First-principles data

AgAuS2 (C2/m, monoclinic) by PBEsol+D3 → density of states within about 0.2 eV of the Fermi level 0.131 states/eV per atom
SnMoS4 (Amm2, orthorhombic) by LDA → density of states within about 0.2 eV of the Fermi level 0.445 states/eV per atom
Na2NiZnO4 (P2/m, monoclinic), ε = +2.4% along [100], all other strain components zero by r2SCAN → density of states within about 0.2 eV of the Fermi level 0.240 states/eV per atom, energy relative to the unstrained cell 4.023 meV/atom, uniaxial stress, positive in tension 5.272 GPa
Ni2AuCd (P4/mmm, tetragonal), uniaxially strained by -0.5% along [100] by PBEsol → density of states within about 0.2 eV of the Fermi level 1.012 states/eV per atom, mean Fermi velocity 2.828 10⁵ m/s, energy relative to the unstrained cell 0.157 meV/atom, uniaxial stress, positive in tension -0.374 GPa